Simulation summary

Ga(NH₃)F₃ (space group Aem2, #39); r2SCAN+rVV10; valence band DOS mass 13 m_e; N_v at 300 K 1.2e+21 cm^-3; energy spacing of the two uppermost valence bands 0.00 eV
alpha-Ti(HAsO₄)₂·H₂O; r2SCAN+rVV10; valence band DOS mass 14 m_e; N_v at 300 K 1.3e+21 cm^-3; energy spacing of the two uppermost valence bands 0.00 eV
C₄H₁₂Co₂N₂O₈P₂ (space group P1̄, #2); r2SCAN+U+rVV10; valence band DOS mass 15 m_e; N_v at 300 K 1.4e+21 cm^-3; energy offset ΔE to the next same-spin valence band 0.01 eV
CaSnS₂ (space group P2₁/m, #11); r2SCAN+rVV10; valence band DOS mass 0.48 m_e; N_v at 300 K 8.4e+18 cm^-3; energy spacing of the two uppermost valence bands 0.24 eV
schmitterite (UTeO5) (space group Pbcm); r2SCAN+rVV10; valence band DOS mass 7.6 m_e; N_v at 300 K 5.2e+20 cm^-3; energy spacing of the two uppermost valence bands 0.00 eV
PbH4Se (space group Cmcm); r2SCAN+rVV10; valence band DOS mass 2.4 m_e; N_v at 300 K 9.4e+19 cm^-3; energy spacing of the two uppermost valence bands 0.50 eV
GaSI (space group Pca2₁, #29); r2SCAN+rVV10; valence band DOS mass 4.0 m_e; N_v at 300 K 2e+20 cm^-3; energy spacing of the two uppermost valence bands 0.00 eV
Lu₂Te₅O₁₃ (space group P1̄, #2); r2SCAN+rVV10; valence band DOS mass 3.4 m_e; N_v at 300 K 1.6e+20 cm^-3; energy spacing of the two uppermost valence bands 0.11 eV
LuSCl (space group Pmmn, #59); r2SCAN+rVV10; valence band DOS mass 2.4 m_e; N_v at 300 K 9e+19 cm^-3; energy spacing of the two uppermost valence bands 0.00 eV
Bi₂CrSe₄Cl (space group C2/m, #12); r2SCAN+rVV10; valence band DOS mass 0.71 m_e; N_v at 300 K 1.5e+19 cm^-3; energy offset ΔE to the next same-spin valence band 0.25 eV
C₁₂H₁₀Br₂FeN₂O₆ (space group P2₁/c, #14); r2SCAN+rVV10; valence band DOS mass 13 m_e; N_v at 300 K 1.1e+21 cm^-3; energy offset ΔE to the next same-spin valence band 0.00 eV; energy separation between the spin-up and spin-down valence-band maxima 1.34 eV
PtPS (space group Pbcn, #60); r2SCAN+rVV10; valence band DOS mass 2.9 m_e; N_v at 300 K 1.2e+20 cm^-3; energy spacing of the two uppermost valence bands 0.00 eV
AlCrO₂Cl₂ (space group Pmm2, #25); r2SCAN+U+rVV10; valence band DOS mass 4.8 m_e; N_v at 300 K 2.6e+20 cm^-3; energy offset ΔE to the next same-spin valence band 0.32 eV
V₆O₅F₁₉ (space group P1, #1); r2SCAN+U+rVV10; valence band DOS mass 10 m_e; N_v at 300 K 8.3e+20 cm^-3; energy offset ΔE to the next same-spin valence band 1.40 eV
UO2At (space group Cmcm); r2SCAN+rVV10; valence band DOS mass 2.3 m_e; N_v at 300 K 8.5e+19 cm^-3; energy offset ΔE to the next same-spin valence band 0.02 eV
C₂₆H₃₂Cd₂N₆O₁₂ (space group P1̄, #2); r2SCAN+rVV10; valence band DOS mass 11 m_e; N_v at 300 K 8.8e+20 cm^-3; energy spacing of the two uppermost valence bands 0.05 eV
C₅H₃CuIN₃S (space group P2₁/c, #14); r2SCAN+rVV10; valence band DOS mass 5.8 m_e; N_v at 300 K 3.5e+20 cm^-3; energy spacing of the two uppermost valence bands 0.00 eV
AuI (space group Cmme, #67); r2SCAN+rVV10; valence band DOS mass 0.46 m_e; N_v at 300 K 7.8e+18 cm^-3; energy spacing of the two uppermost valence bands 0.67 eV
AgP₁₀ (space group P1̄, #2); r2SCAN+rVV10; valence band DOS mass 3.4 m_e; N_v at 300 K 1.6e+20 cm^-3; energy spacing of the two uppermost valence bands 0.19 eV
C₁₀H₁₂AgF₃N₂O₂ (space group P1̄, #2); r2SCAN+rVV10; valence band DOS mass 5.3 m_e; N_v at 300 K 3.1e+20 cm^-3; energy spacing of the two uppermost valence bands 0.22 eV
HgNbBr₆ (space group C2/m, #12); r2SCAN+rVV10; valence band DOS mass 7.2 m_e; N_v at 300 K 4.8e+20 cm^-3; energy offset ΔE to the next same-spin valence band 0.68 eV
Zn₂P₂S₆ (space group P1̄, #2); r2SCAN+rVV10; valence band DOS mass 1.6 m_e; N_v at 300 K 5.1e+19 cm^-3; energy spacing of the two uppermost valence bands 0.38 eV
plumboselite (Pb₃O₂(SeO₃)); r2SCAN+rVV10; valence band DOS mass 2.5 m_e; N_v at 300 K 1e+20 cm^-3; energy spacing of the two uppermost valence bands 0.32 eV
C4H12AgCsN2O8S4 (space group C2/c); r2SCAN+rVV10; valence band DOS mass 12 m_e; N_v at 300 K 1.1e+21 cm^-3; energy spacing of the two uppermost valence bands 0.00 eV